formula  space group  system  theory  remark  result
zinc-blende GaP  F-43m  Te on P's site, charge +1, atom: P with 4 Ga at 2.33 to 2.37 Å, 3.9 Å from the defect  PBEsol ΔSCF on r²SCAN geometries  such values missed their lab check, which had only other elements; one k-point can split like atoms by about 0.3 eV  core-level P 2p binding-energy shift (relative to the perfect crystal) 0.32 eV
zinc-blende InP  -  Mg_In–Hᵢ, charge 0, atom: P with 1 H at 1.41 Å and 3 In at 2.58 Å, 1.4 Å from the defect  r²SCAN ΔSCF  such values missed their lab check, which had only other elements; one k-point can split like atoms by about 0.3 eV  core-level P 2p binding-energy shift (relative to the perfect crystal) 0.83 eV; initial-state part of the P 2p shift (relative to the perfect crystal) 0.54 eV; final-state (screening) part of the P 2p shift (relative to the perfect crystal) 0.29 eV